1. CrAgRbTe3 (#11): r2SCAN+rVV10 DOS at E$_{F}$ with SOC 0.30 per eV per atom
2. Sc$_{4}$PtZnGa$_{2}$ (R$\bar{3}$m): r2SCAN meta-GGA DOS at E$_{F}$ with SOC 0.41 per eV per atom
3. CaHgGe (P63mc): r2SCAN meta-GGA DOS at E$_{F}$ with SOC 0.04 per eV per atom
4. BiCu$_{6}$Se$_{6}$ (Pnma): r2SCAN meta-GGA DOS at E$_{F}$ with SOC 0.29 per eV per atom
5. VW8 (I4/mmm): r2SCAN meta-GGA DOS at E$_{F}$ with SOC 0.34 per eV per atom, cohesive energy including spin-orbit coupling 7.31 eV per atom
6. SrMg$_{2}$Au$_{2}$ (I4/mmm): r2SCAN meta-GGA DOS at E$_{F}$ with SOC 0.47 per eV per atom
7. NaPd$_{3}$Sn$_{2}$ (P6mm): r2SCAN meta-GGA DOS at E$_{F}$ with SOC 0.51 per eV per atom
8. Ca3MnTa3N8 (R-3m): r2SCAN meta-GGA DOS at E$_{F}$ with SOC 0.17 per eV per atom, cohesive energy including spin-orbit coupling 5.94 eV per atom